First-principles data

Y$_{2}$Au$_{2}$Ga (space group Cmmm) was studied in GGA-PBEsol, where its formation energy equals -0.8 eV per atom. Within HSE06 hybrid DFT, CaNiAuSi$_{2}$ (space group I$\bar{4}$m2) is found to have a density of states within about 0.2 eV of the Fermi level of 0.373 states/eV per atom, a shear modulus (Hill average) of 48.39 GPa, a Young's modulus (Hill average) of 126.4 GPa, an elastic constant C11 of 177.9 GPa, an elastic constant C12 of 52.45 GPa and an elastic constant C13 of 82.77 GPa. Within r²SCAN+D3(BJ), KAgF$_{2}$ (space group P6$_{3}$/mmc) (+3% biaxial strain in the (11-20) plane, other dimensions held) (remark: without LO-TO splitting) is found to have a highest zone-center phonon of 332 cm⁻¹. Within GGA-PBEsol, B$_{7}$N$_{5}$P$_{2}$ (space group I$\bar{4}$m2) is found to have a bulk modulus of 289 GPa. Within optB86b-vdW, ScInN$_{2}$ (space group R$\bar{3}$m) (remark: without LO-TO splitting) is found to have a highest zone-center phonon of 576 cm⁻¹. AgCuIn$_{2}$S$_{4}$ (space group I$\bar{4}$) was studied in r2SCAN meta-GGA, where its lowest optical phonon at the zone centre (negative if imaginary) equals 47.64 cm⁻¹, its mean lattice thermal conductivity at 300 K equals 2.715 W/(m K), its lattice thermal conductivity along the c axis at 300 K equals 2.681 W/(m K) and its mean lattice thermal conductivity at 300 K with a single isotope of each element equals 2.723 W/(m K). SrGeSeO6 (space group P312) (on the lattice of SrGeTeO6) was studied in rMGGAC, where its calculated band gap equals 3.2 eV. tetragonal ordered Fe₃Al₀.₅Ga₀.₅Si₂ (space group I4/mmm) (+3% uniaxial strain along [001], other dimensions held) was studied in GGA-PBEsol, where its density of states within about 0.4 eV of the Fermi level equals 0.678 states/eV per atom, its energy relative to the unstrained cell equals 10.64 meV/atom and its uniaxial stress, positive in tension equals 10.35 GPa. Mg$_{6}$LaSc (space group P4/mmm) was studied in LDA+SOC, where its calculated band gap equals 0.0 eV. In$_{4}$LaY (space group F$\bar{4}$3m) was studied in GGA-PBEsol, where its volume equals 25 Å³ per atom. Within SevenNet-l3i5 (machine-learned potential), W$_{2}$CoNi (space group Pmm2) is found to have a lowest optical phonon at the zone centre (negative if imaginary) of -48.30 cm⁻¹. Within r²SCAN+D3(BJ)-ATM, Rb$_{2}$HOBr (space group P2$_{1}$/m) is found to have a formation energy of -1.7 eV per atom.